Simulation summary

crystal; symmetry; method; result
orthorhombic MgHg2Se3; Cmc21; hybrid DFT (HSE06); effective mass of electrons 0.10 m_e
KAgH2F4; I422; hybrid DFT (HSE06); volume per atom 13 A^3/atom